Computed values

With r²SCAN+U, we obtain for trigonal Cu₂AlCrO₄ in P3̄m1, #164 a crystal density of 5.41 g/cm^3 and an E_hull (compound itself excluded from the hull) of 9 meV per atom.
With GGA-PBE, we obtain for trigonal CaBe₂As₂ in P3̄m1, #164 a crystal density of 3.88 g/cm^3, an E_hull (compound itself excluded from the hull) of -130 meV per atom and a cohesive energy of the solid of 3.68 eV/atom.
With r²SCAN+U, we obtain for trigonal ErCrTeO₆ in P3̄1c, #163 a crystal density of 6.78 g/cm^3 and an E_hull (compound itself excluded from the hull) of -10 meV per atom.
With r²SCAN, we obtain for Ba3Fe3O7 in C2/c a crystal density of 5.84 g/cm^3 and a cohesive energy of the solid of 5.30 eV/atom.
Calculations on orthorhombic GdRuB₂ in Pnma, #62 with r²SCAN yield a crystal density of 9.20 g/cm^3, a cohesive energy of the solid of 6.26 eV/atom and a DOS(EF) of 0.57 per eV per atom.
With r²SCAN, we obtain for tetragonal Rb₂CoH₅ in P4/mmm, #123 a crystal density of 3.03 g/cm^3 and a cohesive energy of the solid of 2.41 eV/atom.
With r²SCAN, we obtain for ZnIn2SnN4 in Pm a crystal density of 6.68 g/cm^3, an E_hull (compound itself excluded from the hull) of 45 meV per atom and a cohesive energy of the solid of 3.62 eV/atom.
Calculations on α-cristobalite SiO2 in P41212 with r²SCAN yield a crystal density of 2.32 g/cm^3, an E_hull (compound itself excluded from the hull) of 7 meV per atom and a cohesive energy of the solid of 6.46 eV/atom. Experiment gives it a density of 2.3 g/cm³ (low cristobalite, 296 K) and a cohesive energy of 6.377 eV per atom (α-cristobalite, 0 K).
Calculations on tetragonal CsLa₂I₅ in P4/mbm, #127 with r²SCAN+rVV10 yield a crystal density of 5.26 g/cm^3, an E_hull (compound itself excluded from the hull) of 44 meV per atom and a cohesive energy of the solid of 3.71 eV/atom.
With r²SCAN+rVV10, we obtain for trigonal Ca₂SeBr₂ in P3̄m1, #164 a crystal density of 3.59 g/cm^3, an E_hull (compound itself excluded from the hull) of 1 meV per atom and a cohesive energy of the solid of 4.33 eV/atom.
With GGA-PBE, we obtain for Ti2CP in P63/mmc a crystal density of 4.56 g/cm^3, an E_hull (compound itself excluded from the hull) of 4 meV per atom, a cohesive energy of the solid of 6.49 eV/atom and a DOS(EF) of 0.68 per eV per atom.
Calculations on rhombohedral MgAl₂Se₄ in R3̄m, #166 with r²SCAN yield a crystal density of 3.79 g/cm^3, an E_hull (compound itself excluded from the hull) of 29 meV per atom and a cohesive energy of the solid of 3.85 eV/atom.
With r²SCAN+rVV10, we obtain for trigonal NaSnC₈ in P3̄m1, #164 a crystal density of 2.85 g/cm^3, a cohesive energy of the solid of 6.64 eV/atom and a DOS(EF) of 0.168 per eV per atom.
With GGA-PBE, we obtain for Ni3PdS4 in P42/m a crystal density of 5.52 g/cm^3, a cohesive energy of the solid of 4.14 eV/atom and a DOS(EF) of 0.11 per eV per atom.
With r²SCAN, we obtain for hexagonal SrIr₃Be₂ in P6/mmm, #191 a crystal density of 12.76 g/cm^3, a cohesive energy of the solid of 5.56 eV/atom and a DOS(EF) of 0.51 per eV per atom.
Calculations on tetragonal TlGaSe₂ in I4/mcm, #140 with r²SCAN+rVV10 yield a crystal density of 6.94 g/cm^3, an E_hull (compound itself excluded from the hull) of -81 meV per atom and a cohesive energy of the solid of 3.37 eV/atom. Experiment gives it a density of 6.72 g/cm³ (TlSe type, high-pressure form II, directly measured density).